Calculated properties

| Crystal | System | Method | Remark | Emission width at 0 K (hole capture at charge -2) [eV] |
|---|---|---|---|---|
| ferroelectric orthorhombic hafnium dioxide | V_O center, O site, CN = 4 (Hf), d_avg = 2.18 Å, M = 1 μB (q = -1), 0 μB (q = -2) | HSE06 hybrid DFT | such values missed their lab check | 0.46 |